DFT results

La$_{2}$Ni$_{2}$Ga (#65), neutral Ni-on-Ga antisite defect, 30-atom cell | r2SCAN+rVV10 | near-Fermi-level density of states (DOS, window half-width ≈ 0.4 eV): 0.739 states/eV per atom
Hf$_{3}$Te (#1) | HSE06 | near-Fermi-level density of states (DOS, window half-width ≈ 0.4 eV): 0.482 states/eV per atom